sX-LDA gives an ultrathin sheet of Pb₂SeTe a theoretical energy gap of 1.2 eV.